First-principles data

Formula, Symmetry, System, Functional, Remark, Result
alpha-Al₂O₃, No. 167, "P_{Al} defect, neutral charge state", r²SCAN, -, smallest eigenvalue of the on-site force-constant matrix of P 23.5 eV/Å²; intermediate principal on-site spring constant k_mid of phosphorus 23.5 eV/Å²; on-site IFC of P (stiffest axis) 24.9 eV/Å²
wurtzite BeO, P63mc, "P on O's site, neutral, 1 unpaired electron", r²SCAN, -, smallest eigenvalue of the on-site force-constant matrix of P 18.0 eV/Å²; intermediate principal on-site spring constant k_mid of phosphorus 23.1 eV/Å²; on-site IFC of P (stiffest axis) 27.0 eV/Å²
w-InN, -, "P_{N} defect, neutral charge state", r²SCAN, -, smallest eigenvalue of the on-site force-constant matrix of P 14.4 eV/Å²; intermediate principal on-site spring constant k_mid of phosphorus 14.6 eV/Å²; on-site IFC of P (stiffest axis) 14.6 eV/Å²
GaInZnO₄, No. 160, "P_{O} defect, ordered configuration, O site with Ga_3Zn_1 coordination, -1 charge state", HSE06, its small supercell probably lowers the symmetry, smallest eigenvalue of the on-site force-constant matrix of P 13.8 eV/Å²; intermediate principal on-site spring constant k_mid of phosphorus 22.0 eV/Å²; on-site IFC of P (stiffest axis) 22.1 eV/Å²
periclase (MgO), -, "P_{O} defect, charge-neutral, 1 unpaired spin", r²SCAN, -, smallest eigenvalue of the on-site force-constant matrix of P 18.3 eV/Å²; intermediate principal on-site spring constant k_mid of phosphorus 22.3 eV/Å²; on-site IFC of P (stiffest axis) 22.3 eV/Å²
4H-SiC, No. 186, "P_{C} defect, 4H structure, k site of the C sublattice, defect charge +1", HSE06, -, smallest eigenvalue of the on-site force-constant matrix of P 26.7 eV/Å²; intermediate principal on-site spring constant k_mid of phosphorus 26.7 eV/Å²; on-site IFC of P (stiffest axis) 27.4 eV/Å²
cubic BAs, -, "P_{B} defect, neutral charge state", GGA-PBEsol, "rough, as its electronic state depends on the k-points; the force constants are rough", smallest eigenvalue of the on-site force-constant matrix of P 12.6 eV/Å²; intermediate principal on-site spring constant k_mid of phosphorus 12.6 eV/Å²; on-site IFC of P (stiffest axis) 14.0 eV/Å²
zinc-blende AlAs, F-43m, "P on Al's site, charge +2", HSE06, -, on-site IFC of P (isotropic) 12.5 eV/Å²
zinc-blende GaAs, No. 216, "P_{Ga} defect, q = +2", GGA-PBEsol, -, on-site IFC of P (isotropic) 10.5 eV/Å²
monoclinic HfO₂, No. 14, "P_{O} defect, threefold-coordinated O site, charge state +5, P relaxed off-site into an interstitial–vacancy-like configuration", GGA-PBEsol, -, smallest eigenvalue of the on-site force-constant matrix of P 32.9 eV/Å²; intermediate principal on-site spring constant k_mid of phosphorus 36.0 eV/Å²; on-site IFC of P (stiffest axis) 45.4 eV/Å²
monoclinic Ga₂O₃, -, "P_{O} defect, threefold-coordinated O site (two tetrahedral Ga neighbors), +1 charge state, P relaxed off-site", r²SCAN, -, smallest eigenvalue of the on-site force-constant matrix of P 22.8 eV/Å²; intermediate principal on-site spring constant k_mid of phosphorus 23.6 eV/Å²; on-site IFC of P (stiffest axis) 26.3 eV/Å²
β-Si₃N₄, -, "P_{Si} defect, q = +1", r²SCAN, -, smallest eigenvalue of the on-site force-constant matrix of P 41.9 eV/Å²; intermediate principal on-site spring constant k_mid of phosphorus 45.7 eV/Å²; on-site IFC of P (stiffest axis) 47.3 eV/Å²
GaSb-I, -, "P_{Ga} defect, neutral charge state", r²SCAN, "rough, as its electronic state depends on the k-points", smallest eigenvalue of the on-site force-constant matrix of P 6.0 eV/Å²; intermediate principal on-site spring constant k_mid of phosphorus 6.0 eV/Å²; on-site IFC of P (stiffest axis) 7.1 eV/Å²
wurtzite AlN, -, "Pᵢ defect, q = -1", r²SCAN, -, smallest eigenvalue of the on-site force-constant matrix of P 6.1 eV/Å²; intermediate principal on-site spring constant k_mid of phosphorus 30.5 eV/Å²; on-site IFC of P (stiffest axis) 36.8 eV/Å²
zinc-blende InP, No. 216, -, GGA-PBEsol, -, on-site IFC of P (isotropic) 10.2 eV/Å²
zinc-blende InAs, -, "P_{In} defect, q = +2", GGA-PBEsol, the host's gap nearly or wholly closes in this functional, on-site IFC of P (isotropic) 9.5 eV/Å²